Simulation summary

crystal, space group, theory, enthalpy of formation [eV per atom]
ScNb2Si2, P4/mbm, DFT-r2SCAN, -0.8
SmNiIn, "P-62m, hexagonal", DFT-r2SCAN, -0.5